| Compound | Space group | Functional | Result |
|---|---|---|---|
| V3C | No. 62 | DFT-HSE06 | density of states N(E) averaged over approximately EF ± 0.4 eV 0.511 states/eV per atom |
| Hf4Ni4BiSb3 | No. 25 | r2SCAN+rVV10 | density of states N(E) averaged over approximately EF ± 0.4 eV 0.553 states/eV per atom; ΔE relative to the Fmm2 configuration -0.750 meV/atom |